{"compound": "Cd2ZnSeTe2", "space_group": "Cmc21", "system": "(010) surface, 3.8 Å film", "method": "PBEsol", "CBM depth below vacuum [eV]": 3.56}
{"compound": "(11-20)-oriented KLaSSe surface", "space_group": "#160", "system": "t_film = 10.8 Å", "method": "LDA", "CBM depth below vacuum [eV]": 2.64}
{"compound": "(1 0 0)-oriented TlHF2 surface", "space_group": "#140", "system": "t_film = 8.8 Å", "method": "r²SCAN", "CBM depth below vacuum [eV]": 2.87}
{"compound": "(0 1 0)-oriented MgHg2SeTe2 surface", "space_group": "#8", "system": "t_film = 4.5 Å", "method": "r²SCAN", "CBM depth below vacuum [eV]": 3.62}
{"compound": "(0 1 0)-oriented Y2Cu2O5 surface", "space_group": "#12", "system": "t_film = 3.9 Å", "method": "MS-B86bl", "CBM depth below vacuum [eV]": 4.11}
{"compound": "(1 0 0)-oriented ordered Ga0.8Al0.2Sb surface", "space_group": "#82", "system": "t_film = 19.4 Å", "method": "WC", "CBM depth below vacuum [eV]": 3.94}
{"compound": "(11-20)-oriented ordered In0.25Al0.75As0.75Sb0.25 surface", "space_group": "#160", "system": "t_film = 6.3 Å", "method": "r²SCAN", "CBM depth below vacuum [eV]": 4.79}
{"compound": "(1 1 0)-oriented Fr2PdH6 surface", "space_group": "#225", "system": "t_film = 12.8 Å", "method": "PBEsol", "CBM depth below vacuum [eV]": 1.71}
{"compound": "(11-20)-oriented ordered Rb0.8K0.2H surface", "space_group": "#166", "system": "t_film = 4.1 Å", "method": "r²SCAN", "CBM depth below vacuum [eV]": 0.57}
{"compound": "HfMoO4", "space_group": "I41/amd", "system": "(110) surface, 3.5 Å film", "method": "PBEsol", "CBM depth below vacuum [eV]": 3.30}
{"compound": "MgI2", "space_group": "#156", "system": "two-dimensional crystal, layer count 2", "method": "PBEsol+D3(BJ)", "CBM depth below vacuum [eV]": 2.73}
{"compound": "SrCuSF", "space_group": "P4/nmm", "system": "(100) surface, 13.6 Å film", "method": "r²SCAN+D4", "CBM depth below vacuum [eV]": 1.71}
{"compound": "BaBe2N2", "space_group": "I4/mcm", "system": "(101) surface, 7.0 Å film", "method": "r²SCAN", "CBM depth below vacuum [eV]": 1.51}
{"compound": "Zr2Pt3Se10", "space_group": "#12", "system": "two-dimensional crystal, layer count 2", "method": "HSE06+D3(BJ)", "CBM depth below vacuum [eV]": 4.54}
{"compound": "(11-20)-oriented ordered In0.4Ga0.6P0.2Sb0.8 surface", "space_group": "#160", "system": "t_film = 6.5 Å", "method": "PBEsol", "CBM depth below vacuum [eV]": 4.64}
{"compound": "(1 0 0)-oriented CaAl2Te4 surface", "space_group": "#125", "system": "t_film = 4.0 Å", "method": "r²SCAN+D4", "CBM depth below vacuum [eV]": 3.26}